DFT results

compound	case	theory	remark	log₁₀(k_TST/s⁻¹) per bond (pure H₂O, 80 °C)	log₁₀(k_TST/s⁻¹) per bond (pure H₂O, 160 °C)
the aqueous cleavage of the Si-C bond of SiF3-CH3 (a cluster model of a low-k organosilicate) by water	no further explicit waters, etchant at 1 mol/L, direct path with no adduct	DLPNO-CCSD(T)/CBS//B3LYP-D4 plus ωB97M-V/SMD solvation	this method missed its lab check; the change with temperature is unreliable	-18.6	-13.6
aqueous cleavage of the Si-O bond of Si(OH)2-O in the ring Si(OH)2O(SiH2O) (a cluster model of strained SiO2) by water	model with 3 extra explicit waters, reacting associatively in pure water	r²SCAN-D4/SMD//B3LYP-D4	this method missed its lab check; the change with temperature is unreliable	8.6	7.6